First-principles data

| compound | space group | case | method | remark | pair binding energy (negative = bound) [eV] |
|---|---|---|---|---|---|
| In4Al7GeAs10Sb2 | P3m1, No. 156 | middle pair | r²SCAN | doubtful: the reference from which the result counts may be unsound | -0.052 |